- SiO2(101) (α-cristobalite, 4.9 single silanols/nm²), band of the Si-O stretch of OH bonded to Hf and Si (one mode per cell) at the reacting site before the step O-HfI3* + H2O → O-HfI2(OH)* + HI (earlier: HfI4 binds at O-H and loses I as HI), simulation cell of 1.6 nm²: rev-vdW-DF2 mean length of the stretching bonds 1.692 Å